Calculated properties

Compound & Symmetry & System & Theory & Remark & Result \\
\hline
BaCo2Sb2 & #139 & - & HISS & doubtful: it relaxed to a cell whose proportions differ from the given one's by over 8% & lowest zone-centre optic mode frequency (negative when imaginary) -60.10 1/cm \\
CaPdNiP2 & #119 & - & r2SCAN & - & lowest zone-centre optic mode frequency (negative when imaginary) 103.8 1/cm \\
tantalum disilicide & #70 & - & r2SCAN & - & lowest zone-centre optic mode frequency (negative when imaginary) 151.5 1/cm \\
TiGeO4 & #14 & - & PBEsol & - & lowest zone-centre optic mode frequency (negative when imaginary) 38.41 1/cm; average lattice thermal conductivity at 300 K 7.036 W m-1 K-1; isotopically pure lattice thermal conductivity κ_pure at 300 K, averaged over x, y and z 7.086 W m-1 K-1 \\
Si4GeSn3 & #35 & +3% biaxial strain in the (001) plane & PET-MAD-S 1.6 (machine-learned potential) & - & lowest zone-centre optic mode frequency (negative when imaginary) 67.89 1/cm \\
Ga3AlAs2Sb2 & P3m1 & -2% biaxial strain in the (11-20) plane & r2SCAN & - & lowest zone-centre optic mode frequency (negative when imaginary) 36.63 1/cm \\
magnesium hexafluorosilicate & #148 & - & PBEsol & - & lowest zone-centre optic mode frequency (negative when imaginary) 81.74 1/cm; direction-averaged optical dielectric constant 1.937; isotropically averaged refractive index n(λ → ∞) 1.392; refractive index difference n_e − n_o 0.001 \\
Ta2NbWSe6 & #146 & - & PBEsol & - & lowest zone-centre optic mode frequency (negative when imaginary) 56.95 1/cm \\